crystal	symmetry	case	theory	remark	magnetic moment [μ_B/atom]
hexagonal Gd2O3	P-3m1	(11-20) surface, 5.6 Å film	EV93	-	2.80
Ti6Ga2C	Fm-3m	-	HSE06 hybrid DFT	-	0.32
Fe5Co6Si	Immm	(001) face, 5.9 Å film	r2SCAN meta-GGA	-	2.03
Co4Ni5	I4/mmm	(001) face, 5.2 Å film	HSE06 hybrid DFT	doubtful: the run may have ended in a false, metastable or unconverged electronic or spin state	1.41
Mg2CoBr6	P-31m	two-dimensional crystal, 2 layers	HSE06 hybrid DFT	-	0.33
Co3Ga	Pm-3m	-	SCAN	-	1.13
Ti4TaCo5	P4/mmm	(101) face, 11.4 Å film	BEEF-vdW	-	0.48
Zr2VS4Te2	Cm	-	r2SCAN meta-GGA	-	0.15